Computed values

compound & system & theory & min. Mo-C distance (centre to ligand) [angstrom] & longest Mo–C distance from the central atom to a ligand [angstrom] & center-to-ligand Mo-H separation [angstrom] & EtCp-Mo-EtCp angle [degrees] & EtCp-Mo-H angle [degrees] & H–Mo–H angle [deg] \\
\hline
gaseous Mo(EtCp)2H2⁺ & doublet, cation of: bis(ethylcyclopentadienyl)dihydridomolybdenum & ωB97X-D3(BJ) & 2.291 & 2.322 & 1.659 & 152 & 102 & 64 \\